Simulation summary

## a shorted capacitor of polar (Pca21) Hf0.5Zr0.5O2 (001) between W(110) electrodes, 8 cation planes thick, ordered alloy, bcc W strained to fit the film, abrupt single-domain model, polarization counted from cubic fluorite, with 1/2 F added for each outermost cation at its top interface, polarized away from the top interface
RPBE on r2SCAN+rVV10 geometries results
remark: not checked against measurements; includes any change in the interface's reconstruction
energy change from the stoichiometric interface (relative to F2 at 0 K, uncorrected): -3.31 eV per F added

## amorphous Si₃N₄ (NH₂: 4.3 nm⁻², NH: 4.3 nm⁻²), C atom (in C3H9Si; bonded to 3 H and Si; one of 3 alike) of the adsorbed product of the step N-H* + SiMe3(NMe2) → N-SiMe3* + HNMe2, adsorbed at an areal density of 0.86/nm²
HSE06 ΔSCF on r2SCAN+rVV10 geometries results
remark: not checked against measurements; one small patch, and a learned potential made the glass; the surface is metastable, as it has a lower form; the product may have lower forms
ΔEB(C 1s) relative to C bound to one Si and 3 H in gaseous (CH3)3SiN(CH3)2: -1.34 eV

## gas-phase reaction SiH3(NMe2) + NH3 → SiH2(NH2)(NMe2) + H2
r2SCAN-D4//PBE0-D3(BJ) results
remark: not checked against measurements; the barrier from the reactants' complex may be much higher
single-step enthalpy barrier at 298 K from separated reactants: 129.2 kJ mol⁻¹

## free pair of neutral barium and thallium atoms, most stable electronic state found
scalar-relativistic r2SCAN results
E(HOMO) at a distance of 2.6 Å: -3.05 eV
E(HOMO) at a distance of 2.8 Å: -3.16 eV